1. CdHg3STe3 (Pmm2, orthorhombic): DFT-HSE06 calculated smallest direct gap 0.265 eV
2. MnPd10 (C2/m): PET-OMat-S (machine-learned potential) ΔH_f -0.10 eV/atom
3. V2FeGaN (P4/mmm, tetragonal): DFT-r2SCAN (remark: doubtful: the cell is unstable against strain in DFT) C11 298.5 GPa, C12 207.6 GPa, C13 100.9 GPa, C33 339.3 GPa, C44 98.22 GPa
4. C4O2Se4 (P2_1/c, monoclinic), -0.75% (010) biaxial strain: r²SCAN+D4 m_e* 2.42 m₀
5. CF4 phase II, P = 2 GPa: r²SCAN0 calculated smallest direct gap 13.72 eV
6. Fe2Ru9Ag (P4/mmm, tetragonal): rMS-RPBEl DOS near E_F (about ±0.4 eV) 1.083 states/eV per atom, spin polarisation of the electronic states near the Fermi level 0.61 %, maximum local spin moment 2.277 Bohr magnetons
7. Gd3YCd12 (P-6m2, hexagonal): PET-OMat-S (machine-learned potential) bulk modulus 53 GPa
8. TiS2 (P6_3/mmc, hexagonal): GFN1-xTB (tight binding) (remark: doubtful: it relaxed to a cell whose proportions differ from the given one's by over 8%) DOS near E_F (about ±0.2 eV) 1.321 states/eV per atom, structural energy difference relative to the C2/m form 156.4 meV/atom
9. HfPdCoGa (F-43m, cubic): PBEsol+SOC calculated energy band gap 0.00 eV
10. SmCuO3 (Pm-3m, cubic): DFT-PBEsol ΔH_f -1.84 eV/atom
11. AmOCl (P4/nmm, tetragonal), +2.25% [110] uniaxial strain, lateral dimensions fixed: DFT-HSE06 maximum local spin moment 5.442 Bohr magnetons
12. LaRhIn4Si2 (P4/mmm): DFT-r2SCAN calculated energy band gap 0.00 eV
13. SiSe2 (P-3m1, trigonal): r²SCAN+D3(BJ) calculated smallest direct gap 1.481 eV
14. MgZnHg2Te4 (I-42m, tetragonal), +3% (001) biaxial strain: TPSSh calculated smallest direct gap 0.963 eV
15. TaRuFeIn (F-43m, cubic): DFT-PBEsol C44 116.9 GPa, Hill-averaged Poisson ratio 0.297, v_L (polycrystal) 5.452 km s⁻¹, polycrystalline transverse sound velocity 2.932 km s⁻¹, Debye temperature from elastic constants 396.8 K
16. high-temperature BaSiO3, +2.4% (001) biaxial strain: DFT-PBEsol E_onset (α = 10 μm⁻¹) 5.858 eV, reflectance (589 nm) 8.315 %, n at 589 nm 1.810, imaginary part of the refractive index at 589 nm 0.000, n at 193 nm 2.361, imaginary part of the refractive index at 193 nm 0.413 [experimental value: unstrained BaSiO3 (P212121): refractive index = 1.67]
17. NbAu7 (Fm-3m, cubic): DFT-r2SCAN (remark: doubtful: the cells may be in different spin or electronic states, so their differences needn't come from the stated change) bulk modulus 160 GPa
18. FeB-type TiSi (Pnma, orthorhombic), +4.5% [001]/[010] shear strain: PET-OMat-S (machine-learned potential) elastic strain energy 7.740 meV/atom, τ 3.747 GPa
19. MgCd3Zn2S6 (P3m1, trigonal), -2% (11-20) biaxial strain: DFT (LDA) orientationally averaged effective hole mass (harmonic average) 0.487 m₀
20. Pd4NiCuSn2 (Pmmm), +3% shear strain between [010] and [001]: MS-PBEl DOS near E_F (about ±0.2 eV) 0.386 states/eV per atom
21. ScNbRuIn (P4mm, tetragonal), [100] axis strained uniaxially by +1.6%: LDA (VWN) DOS near E_F (about ±0.2 eV) 0.826 states/eV per atom, average Fermi velocity 2.322 10⁵ m/s
22. Rb2K2AuBr2Cl (P2/m): DFT-r2SCAN m_e* 0.70 m₀
23. Cs2TaBr6 (Fm-3m, cubic): WC lowest zone-center optical phonon frequency (negative if imaginary) 43.57 cm-1
24. Be3Zn3Se5Te (P3m1, trigonal): DFT-PBEsol ΔH_f -0.60 eV/atom
25. La3FeO6 (Cmc2_1, orthorhombic): TASK maximum local spin moment 4.054 Bohr magnetons
26. Ir2CoNiAl4 (P4mm): DFT-PBEsol bulk modulus 212 GPa
27. NiCu5 (Cmmm, orthorhombic), P = 10 GPa: DFT-PBEsol DOS near E_F (about ±0.2 eV) 0.370 states/eV per atom
28. Pd2Sn3 (P6_3/mmc, hexagonal): PET-OMat-S (machine-learned potential) average volume per atom 22.2 A^3/atom
29. Cr3SnO8 (P2, monoclinic): DFT-HSE06 net spin moment 0.50 Bohr magnetons per atom
30. Zn2Hg2SSe3 (R3m): PBE0 calculated smallest direct gap 1.178 eV
31. Ru3CoCu6Al2 (Cm, monoclinic): DFT-HSE06 (remark: doubtful) average volume per atom 12.7 A^3/atom
32. Mg4STe3 (P3m1): vdW-DF-cx orientationally averaged effective hole mass (harmonic average) 0.552 m₀